Calculated properties

amorphous Ga-Zn oxide (Ga:Zn = 1:5), Zn atom (with a share of the trapped electrons; neighbours O at 2.05, 2.08, 2.18 and 2.42 Å; nearest metal Zn at 2.65 Å; 1.62 Å from the defect) at an O vacancy with one H 2.4 Å away (charge -1; as H on metal; the missing O was bonded to 4 Zn; the metals nearest to the vacant site are Zn at 1.6 Å, Zn at 1.6 Å, Zn at 1.8 Å, Zn at 2.3 Å and Zn at 3.2 Å); r²SCAN (remark: not checked against measurements; a learned potential made the glass; the structure isn't a minimum in HSE06; it may ionize in a larger cell; metals trap two of the electrons, and in HSE06 such forms are almost never as stable as charge +1; without the cell's charged background, about 0.2 eV higher per unit of positive charge; with the core hole its sign may differ); initial-state contribution to the Zn 1s binding energy shift from the average over Zn atoms in the defect-free film: 0.56 eV; Zn 1s binding energy shift in the initial-state approximation, relative to the same atom without the defect: 0.75 eV
Ga monomer on Au(100); RPBE (remark: the same calculation in r2SCAN+rVV10 missed its lab check on metal adatoms); adsorption energy relative to the free atom (negative = bound): -2.900 eV
nitrogen dangling bond with two Ga and one Al back-bond neighbors near the interface between Al2O3 and Al0.25Ga0.75N(0001), 1.1 Å into the Al0.25Ga0.75N from interface 2, the N face, (000-1), of Al0.25Ga0.75N against Al2O3, total charge 0, reaction: N-H → bare N + H on a nearby anion; RPBE (remark: one path at one site in one model; the end is hardly a minimum; no saddle lies above both ends; not checked against measurements); reverse reaction barrier: 0.00 eV
a Si dangling bond (backed by two Si and one O) near the interface of HfO2 on Si(001), 0.4 Å into the Si from interface 1, the upper (001) face of Si against HfO2, total charge 0, reaction: Si-H → H in one of that atom's back bonds; r²SCAN + harmonic transition-state theory (remark: one path at one site in one model; only H's modes are counted; no tunnelling; the same calculation in HSE06 missed its lab check); forward-rate isotope ratio, H over D, at T = 125 °C: 1.9; forward-rate isotope ratio, H over D, at T = 400 °C: 1.6
diffusion of the N vacancy along the Σ11 (113)[1-10] symmetric tilt grain boundary in rock-salt TiN; GGA-PBEsol (remark: not checked against measurements); energy barrier to migration along [1-10]: 0.77 eV; energy barrier to migration along [33-2]: 2.39 eV; lowest-direction migration energy relative to bulk: -2.94 eV; migration barrier in the easiest direction minus the bulk's, plus the segregation energy: -2.87 eV
N on Si's site with added H near the interface of Si4O5N2 on Si(001), 2.1 Å into the Si from interface 1; HSE (remark: one site in one model; one charge is only metastable; the passivant doesn't stay bonded at the defect; includes a wider rearrangement of the stack; this method missed its lab check); (+1/0) charge transition level above the Si VBM: -0.83 eV
reaction [Al(C2H4NO2)(H2O)4]²⁺ ⇌ [Al(C2H4NO2)(OH)(H2O)3]⁺ + H⁺ in aqueous solution, ligand, in any protonation state: glycinate; r²SCAN-D4/SMD//B3LYP-D4 with no outer waters and a literature proton hydration energy (remark: the same calculation in ωB97M-V/SMD missed its lab check; the method's mean absolute error on like measurements is 4.0 log units); pK_a at 25 °C: 0.1
reaction Ni(dmap)2* → Ni(CH3N(CH3)CH2C(CH3)O)(dmap)* + H* on Al-terminated Ni2Al3(10-11), dmap: 1-dimethylamino-2-propoxide; harmonic transition-state theory on optB88-vdW//rev-vdW-DF2 (remark: the same calculation in rev-vdW-DF2 missed its lab check on barriers; a bond is so stretched that an adsorbate may be little more than its pieces); 300 °C reverse rate constant per site at unit coverages, log10(k/s⁻¹): 2.7